Calculated properties

ZnO, vacancy-Ga pair (V_Zn–Ga_Zn), charge 0, spin 1/2, about C1 symmetry, nucleus: Zn with 4 O at 1.92 to 2.01 Å, 2.01 Å from the atom with the most spin by PBEsol on HSE06 geometries -> CQ(⁶⁷Zn) 8.65 MHz, net unpaired spin inside the atomic Voronoi polyhedron 0.017 electrons
InGaZnO4 [P2/m, no. 10], Mn dopant on a Ga site (Mn_Ga), Ga and Zn ordered in rows, charge +1, spin 3/2, about Cs symmetry, nucleus: Zn with 4 O at 1.96 to 2.04 Å, 3.36 Å from the atom with the most spin, mean of 2 alike by PBEsol on HSE06 geometries -> CQ(⁶⁷Zn) 13.1 MHz, net unpaired spin inside the atomic Voronoi polyhedron 0.005 electrons